DFT results

HISS predicts that a Si vacancy near the Si4O5N2/Si(001) interface (5.0 Å past interface 2 into silicon, position bonded to 4 Si, electron chemical potential at the Si VBM, atomic chemical potential from Si) (remark: one site in one model; the carrier is trapped on other atoms nearby; not checked against measurements) has a formation energy (charge -2) of 5.78 eV.
LAK on r2SCAN geometries predicts that a Ga atom (bonded to 5 O at 1.81 to 2.11 Å) in amorphous In-Ga oxide (In:Ga = 1:1) (defect-free, quenched sample 4) (remark: such values missed their lab check; a learned potential made the glass) has a quadrupole coupling C_Q of ⁷¹Ga of -19.1 MHz.
HSE06-D3(BJ)//r2SCAN+rVV10 predicts that the reaction O-H* + SiH(NMe2)3 → O-SiH(NMe2)2* + HNMe2 (first ligand exchange) on OH-functionalized Si(100)-(2×1) with one OH/H pair on each dimer, identically oriented throughout the row (lateral cell size 1.18 nm²) (remark: not checked against measurements) has an adsorption energy before reaction (negative if bound) of -0.82 eV, a reaction energy (from the separated reactants to the separated products) of -1.25 eV, a reaction energy (from the separated reactants to the separated products, at the best site found) of -1.29 eV, a reaction energy (from the separated reactants to the adsorbed products, before desorption) of -1.68 eV and a desorption energy of the gaseous product of 0.44 eV.
rev-vdW-DF2 gives F* on Al/Ir-terminated IrAl(110) (2.0 F atoms per nm², energetically preferred site) (remark: has an imaginary mode, so a lower structure may lie near) a height of F above the clean surface's top atoms of 2.18 Å, a distance from F to the nearest Al of 1.69 Å and a Bader charge of F of -0.85 e.
HSE06 on r2SCAN geometries gives an O atom (bonded to 1 In and 2 Zn; 2.63 Å from the defect) at interstitial H (charge -1; as H on metal; nearest metals Ga at 1.7 Å, Zn at 1.8 Å, Zn at 2.1 Å, Zn at 3.3 Å and Ga at 3.7 Å) in a-InGaZnO4 at a low density of 5.53 g/cm³ (remark: such values missed their lab check; a learned potential made the glass; usually not the lowest form at this charge; includes a lasting rearrangement of the glass) a quadrupole coupling C_Q of ¹⁷O of 4.51 MHz.
PBE0-D3(BJ)//ωB97X-D3(BJ) gives the gas-phase dissociative ionization e⁻ + AsCl2(SMe) → AsCl2 + SMe⁺ + 2 e⁻ (remark: not checked against measurements) a thermochemical threshold energy at 0 K of 11.59 eV.
CCSD(T)//ωB97X-D3(BJ) predicts that the gas-phase ion-pair formation e⁻ + MoO(OEt) → Mo(OEt)⁺ + O⁻ + e⁻ (remark: not checked against measurements; some of this molecule's thresholds have a large triples correction) has a thermochemical threshold energy at 0 K of 12.50 eV.
HSE06-D3(BJ)//r2SCAN+rVV10 gives the reaction Ga* + 3 F* + 2 SiCl4(g) → Ga vacancy + GaFCl2(g) + 2 SiFCl3(g) at a top Ga atom (originally bonded to 3 F and 2 O) on fluorinated β-Ga2O3(010), with 11.6 F per nm² (1.37 nm² cell) (remark: r2SCAN+rVV10 missed its lab check on which materials etch; the surface is metastable, as it has a lower form) an overall reaction energy per atom removed of 2.56 eV.